Calculated properties

| Crystal | System | Functional | Remark | Mean length of the stretching bonds [Å] |
|---|---|---|---|---|
| hydroxylated α-cristobalite SiO$_2$(101) (single silanols, 4.9 OH/nm²) | band of the Si-O stretch of O bonded to Mo and Si (mixed with the Mo-O stretch of O bonded to Mo and Si; one mode per cell) at the reacting site after the step O-MoCl4* + NH3 → O-MoCl3(NH2)* + HCl (earlier: MoCl5 binds at O-H and loses Cl as HCl), 1.6 nm² supercell | rev-vdW-DF2 | the product may have lower forms | 1.673 |